CaLaCrTiO6(11-3) slab [Pc, monoclinic] by r²SCAN+U → E_surf 1.42 J/m2
Mg2SnSiN4(110) slab [I-42m, tetragonal] by r²SCAN+rVV10 (remark: may be polar) → E_surf 2.49 J/m2
fcc Hg(111) slab by r²SCAN → E_surf 0.18 J/m2
Li3V2Sb4(11-20) slab [P63/mmc, hexagonal] by r²SCAN → E_surf 0.72 J/m2
CaGaAs(001) slab [Pnma, orthorhombic] by r²SCAN → E_surf 0.70 J/m2
BaSr2O3 [Fddd], (010) surface by r²SCAN → E_surf 0.51 J/m2
Bi2(SeO3)2(SeO4) [C2/c], (110) surface by r²SCAN+rVV10 → E_surf 0.45 J/m2
Hg2CdS3(110) slab [Cc, monoclinic] by r²SCAN+rVV10 → E_surf 0.51 J/m2
P4O7Se(101) slab [P-1, triclinic] by r²SCAN+D4 → E_surf 0.13 J/m2
Ti4Ni2As3(122) slab [Amm2, orthorhombic], treated as non-magnetic by r²SCAN → E_surf 1.66 J/m2
DyNiGe(201) slab [Pnma, orthorhombic], treated as non-magnetic by r²SCAN → E_surf 1.46 J/m2
SrAu3Ge(201) slab [P4/nmm, tetragonal] by r²SCAN → E_surf 0.62 J/m2
LaCu3Ni4O12(310) slab [Im-3, cubic] by r²SCAN → E_surf 1.41 J/m2
K2NaAlO3(11-1) slab [C2/m, monoclinic] by r²SCAN → E_surf 0.40 J/m2
NdCdIn2(111) slab [P4/mmm, tetragonal] by r²SCAN → E_surf 0.95 J/m2
cubic CsSnCl3(310) slab [Pm-3m, cubic] by r²SCAN+rVV10 → E_surf 0.17 J/m2